We ran PBE on InLi7O4 (C2/m) and found that its mh* (harmonic average over directions) is 3.365 m₀.
We ran PBE on InGaAl2O6 (R3) (remark: doubtful) and found that its mh* (harmonic average over directions) is 2.056 m₀.
We ran GLLB-SC on TiSiC2 (P3m1) (pressure: 9 GPa) and found that its mh* (harmonic average over directions) is 0.773 m₀.
We ran LDA on LaScBr4Cl2 (Pm) (uniaxial [001] strain of -0.75%) (remark: doubtful: the cell may not be fully relaxed) and found that its mh* (harmonic average over directions) is 2.583 m₀.
We ran PBEsol on KH2PO3S (Cm) ((100) plane strained biaxially by +3%) (remark: doubtful) and found that its mh* (harmonic average over directions) is 8.000 m₀.
We ran r²SCAN on K2AgTaS4 (Fddd) and found that its mh* (harmonic average over directions) is 1.397 m₀.
We ran LDA on Ga2B2N3As (Pmm2) and found that its mh* (harmonic average over directions) is 1.066 m₀.
When brizziite (NaSbO3) ((0001) plane strained biaxially by -1%) is calculated with r²SCAN (remark: doubtful), the mh* (harmonic average over directions) is 4.146 m₀.
When Tl3BiSe3 (R3m) is calculated with r²SCAN, the mh* (harmonic average over directions) is 0.438 m₀.
When Cs4SnTeS3 (Cc) is calculated with PBEsol (remark: doubtful), the mh* (harmonic average over directions) is 1.986 m₀.
When BiScO3 (P3m1) is calculated with PBE (remark: doubtful), the mh* (harmonic average over directions) is 0.469 m₀.
We ran GFN1-xTB (tight binding) on W3MoS4Se4 (P3m1) (remark: doubtful) and found that its mh* (harmonic average over directions) is 1.825 m₀.
We ran TPSS on ScTaO4 (Pc) (remark: doubtful) and found that its mh* (harmonic average over directions) is 3.574 m₀.
We ran RPBE on berlinite AlPO4 (P3_221) (pressure: 15 GPa) and found that its mh* (harmonic average over directions) is 3.572 m₀.
When Sc2I3Br3 (R3) is calculated with LDA, the mh* (harmonic average over directions) is 0.617 m₀.
When SrCaZr2O6 (I-42m) is calculated with vdW-DF-C09, the mh* (harmonic average over directions) is 0.946 m₀.